Crystal & Symmetry & System & Method & Work function [eV] \\
\hline
tetragonal Sr$_2$Cu(101) surface & I4/mmm & t$_{film}$ = 11.0 Å & mBEEF & 2.66 \\